Computed values

Within r²SCAN, KCuZrSe3 (space group Cmcm) is found to have a Bader volume averaged over K sites of 21.0 Å3, a Bader volume averaged over Cu sites of 13.8 Å3, a Bader volume averaged over Zr sites of 13.5 Å3 and a Bader volume averaged over Se sites of 32.6 Å3.
Cs2C3HO3N3·2H2O (space group Imm2) was studied in r²SCAN, where its Bader volume averaged over Cs sites equals 36.3 Å3, its Bader volume averaged over C sites equals 4.8 Å3, its Bader volume averaged over O sites equals 18.8 Å3, its Bader volume averaged over N sites equals 16.2 Å3 and its Bader volume averaged over H sites equals 2.0 Å3.
Within r²SCAN, orthorhombic Al₄NiPdY₂ (space group Amm2) is found to have a Bader volume averaged over Y sites of 16.1 Å3, a Bader volume averaged over Ni sites of 26.8 Å3, a Bader volume averaged over Pd sites of 31.8 Å3 and a Bader volume averaged over Al sites of 14.2 Å3.
monoclinic CsFO₂Se (space group P2₁/m) was studied in r2SCAN+rVV10, where its Bader volume averaged over Cs sites equals 35.8 Å3, its Bader volume averaged over Se sites equals 16.1 Å3, its Bader volume averaged over O sites equals 18.3 Å3 and its Bader volume averaged over F sites equals 17.1 Å3.
C5H12ClN (space group P21/c) was studied in r2SCAN+rVV10, where its Bader volume averaged over C sites equals 9.3 Å3, its Bader volume averaged over H sites equals 6.1 Å3, its Bader volume averaged over N sites equals 10.7 Å3 and its Bader volume averaged over Cl sites equals 34.2 Å3.
orthorhombic GaSb₂Sm (space group C222₁) was studied in r2SCAN+rVV10, where its Bader volume averaged over Sm sites equals 19.7 Å3, its Bader volume averaged over Ga sites equals 19.3 Å3 and its Bader volume averaged over Sb sites equals 32.1 Å3.
Within r²SCAN, orthorhombic Ir₆RhW₅ (space group Immm) is found to have a Bader volume averaged over W sites of 12.9 Å3, a Bader volume averaged over Rh sites of 14.0 Å3 and a Bader volume averaged over Ir sites of 16.4 Å3.
Within r²SCAN, tetragonal MgRu₄Ta₃ (space group I4/mmm) is found to have a Bader volume averaged over Mg sites of 4.8 Å3, a Bader volume averaged over Ta sites of 13.5 Å3 and a Bader volume averaged over Ru sites of 19.4 Å3.
Within r²SCAN, tetragonal Al₇Ca₂Zn (space group P4mm) is found to have a Bader volume averaged over Ca sites of 14.8 Å3, a Bader volume averaged over Zn sites of 28.0 Å3 and a Bader volume averaged over Al sites of 20.5 Å3.
Within r²SCAN, Sr2AlSn2 (space group Ibam) is found to have a Bader volume averaged over Sr sites of 22.7 Å3, a Bader volume averaged over Al sites of 15.0 Å3 and a Bader volume averaged over Sn sites of 53.0 Å3.
rhombohedral BiLa₃Pt₈ (space group R3m) was studied in r²SCAN, where its Bader volume averaged over La sites equals 19.4 Å3, its Bader volume averaged over Pt sites equals 19.8 Å3 and its Bader volume averaged over Bi sites equals 23.0 Å3.
Within r²SCAN, triclinic LaN₃V (space group P1) is found to have a Bader volume averaged over La sites of 18.2 Å3, a Bader volume averaged over V sites of 7.6 Å3 and a Bader volume averaged over N sites of 12.9 Å3.
Within r2SCAN+rVV10, InTe5 (space group Cm) is found to have a Bader volume averaged over In sites of 21.1 Å3 and a Bader volume averaged over Te sites of 33.3 Å3.
Within r²SCAN, tetragonal MgNdSi₂ (space group I4₁/amd) is found to have a Bader volume averaged over Nd sites of 21.1 Å3, a Bader volume averaged over Mg sites of 8.0 Å3 and a Bader volume averaged over Si sites of 27.1 Å3.
FeNi2CuN (space group P4/mmm) was studied in r²SCAN, where its Bader volume averaged over Fe sites equals 10.2 Å3, its Bader volume averaged over Ni sites equals 10.7 Å3, its Bader volume averaged over Cu sites equals 12.8 Å3 and its Bader volume averaged over N sites equals 7.8 Å3.
monoclinic Ta₃VW₆ (space group P2₁/m) was studied in r²SCAN, where its Bader volume averaged over Ta sites equals 14.4 Å3, its Bader volume averaged over V sites equals 10.4 Å3 and its Bader volume averaged over W sites equals 18.0 Å3.